DFT results

- MnCo2Pd (space group P4mm): DFT (r2SCAN) density of electronic states g(E) within roughly 0.2 eV on either side of the Fermi level 0.586 states/eV per atom, average electron speed at the Fermi level 3.593 10⁵ m/s, spin polarization P close to the Fermi level -50.70 %, maximum local spin moment 3.713 μ_B
- 2H AlCu3 martensite(100) surface, 8.5 Å film: PBEsol+D3(BJ) density of electronic states g(E) within roughly 0.2 eV on either side of the Fermi level 0.377 states/eV per atom
- WTaGe2Si2(010) surface (space group Amm2, no. 38), 9.3 Å film: DFT (PBE) density of electronic states g(E) within roughly 0.2 eV on either side of the Fermi level 0.567 states/eV per atom
- Ta2NbC3 (space group P-62m), (10-11) surface, 10.0 Å film: PW91 density of electronic states g(E) within roughly 0.2 eV on either side of the Fermi level 0.380 states/eV per atom